Simulation summary

compound	symmetry	method	result
RbSrTiBr₆	Cc	r2SCAN+U+rVV10	conduction-band effective mass along a 4.9 m0; effective electron mass in the b direction 29 m0
Na₂ScInS₄	P2/m	r2SCAN	conduction-band effective mass along a 0.25 m0; effective electron mass in the b direction 0.50 m0; electron effective mass perpendicular to the ab plane 3.2 m0
NaOsH₂Br₈	C2/m	r2SCAN+rVV10	effective electron mass in the b direction 1.3 m0; conduction-band effective mass along a 3.5 m0
C16H20O2	P-1	r2SCAN+rVV10	electron m* at 6° relative to the a axis 2.5 m0; electron effective mass m* along a direction tilted 4° from the reciprocal axis b* 12 m0; electron effective mass at 7° from the c axis 32 m0
C4H7O2N	P21	r2SCAN+rVV10	electron effective mass at 4° from the c axis 1.1 m0; effective electron mass in the b direction 1.6 m0; electron effective mass at 4° from the normal to the bc plane 6.2 m0
Ca5(PO4)3F	P63/m	r2SCAN	electron eff. mass (ab plane) 0.56 m0; me* along c 0.54 m0
CsSmHgTe₃	Cmcm	r2SCAN+rVV10	conduction-band effective mass along a 0.22 m0; me* along c 0.35 m0; effective electron mass in the b direction 0.55 m0
trigonal potassium lithium sulfate	-	r2SCAN	electron eff. mass (ab plane) 0.60 m0; me* along c 0.65 m0
CsLiIrF₆	P312	r2SCAN	me* along c 29 m0
Sr₂MnO₄	P2₁/c	r2SCAN+U	conduction-band effective mass along a 1.5 m0; effective electron mass in the b direction 6.1 m0
Ba₃Ti₄O₉	C2	r2SCAN+U	electron effective mass at 4° from the c axis 1.9 m0; effective electron mass in the b direction 3.3 m0; electron effective mass at 4° from the normal to the bc plane 24 m0
BaSeF₆	R3̄m	r2SCAN	electron eff. mass (ab plane) 1.3 m0; me* along c 1.9 m0